{"compound": "BeIn15As15Se", "space_group": "Cm", "method": "HSEsol", "formation energy [eV per atom]": -0.35}
{"compound": "TaAu2 intermetallic", "space_group": "P4/nmm", "method": "DFT-r2SCAN", "formation energy [eV per atom]": -0.10}
{"compound": "BaNbBi intermetallic", "space_group": "I4/mmm", "method": "r2SCAN+rVV10", "formation energy [eV per atom]": -0.30}
{"compound": "cadmium gallium selenide", "space_group": "R3", "method": "r2SCAN+rVV10", "formation energy [eV per atom]": -0.71}
{"compound": "MgTiN2 (magnesium titanium nitride)", "space_group": "P4/nmm", "method": "DFT-r2SCAN", "formation energy [eV per atom]": -1.49}
{"compound": "Hg2OsO6 (mercury osmium oxide)", "space_group": "P4_2/mnm", "method": "DFT-r2SCAN", "formation energy [eV per atom]": -0.56}
{"compound": "CuInZrS3 (copper indium zirconium sulfide)", "space_group": "Cmcm", "method": "DFT-r2SCAN", "formation energy [eV per atom]": -1.11}
{"compound": "MgGa2O4", "space_group": "P4122", "method": "DFT-HSE06", "formation energy [eV per atom]": -2.25}
{"compound": "MgPtTe (magnesium platinum telluride)", "space_group": "F-43m", "method": "r2SCAN+rVV10", "formation energy [eV per atom]": -0.70}
{"compound": "Ni5SiO7", "space_group": "C2/m", "method": "r2SCAN+U", "formation energy [eV per atom]": -1.64}
{"compound": "NdScO3", "space_group": "Pnma", "method": "DFT-r2SCAN", "formation energy [eV per atom]": -3.80}
{"compound": "Cd3Te2S", "space_group": "P3m1", "method": "r2SCAN+rVV10", "formation energy [eV per atom]": -0.56}
{"compound": "stannite-type ZnCu2SiTe4", "method": "DFT-r2SCAN", "formation energy [eV per atom]": -0.23}
{"compound": "Ni5Ir2Al5Si3 (nickel iridium aluminum silicide)", "space_group": "Pmm2", "method": "DFT-r2SCAN", "formation energy [eV per atom]": -0.65}
{"compound": "Pd4Cu4Al", "space_group": "I4/mmm", "method": "DFT-r2SCAN", "formation energy [eV per atom]": -0.32}
{"compound": "Mn3Co3Ga2", "space_group": "Pmmm", "method": "DFT-r2SCAN", "formation energy [eV per atom]": -0.21}